Simulation summary

DFT-HSE06 gives a (112̄0) slab of hexagonal BaGaAl [P6̄m2] (17.7 Å film) (remark: doubtful: it includes the strain energy of another functional's geometry) a specific surface energy of 0.87 J m⁻². DFT-PBEsol predicts that the (0001) surface of Ni3Sn-type La3Al [P63/mmc] (5.4 Å film) has an E_vac − EF of 3.18 eV. MACE-MPA-0 (machine-learned potential) predicts that rhombohedral Nb₇Fe₆ [R3̄m] (remark: without LO-TO splitting) has a highest Γ-point phonon frequency of 275 cm⁻¹. optB88-vdW predicts that I_Te in CdI2-type hafnium ditelluride (1 in 18) has an electronic density of states near the Fermi level (within about 0.4 eV) of 0.305 states/eV per atom.